Computed values

Crystal	Space group	System	Theory	Remark	Highest Γ-point phonon frequency [cm-1]
Gd3As2Bi	P-3m1	-	r²SCAN	without LO-TO splitting	184
Al4AsS3	I4/mmm	+3.6% uniaxial strain along [001], other dimensions held	GGA-PBEsol	without LO-TO splitting	294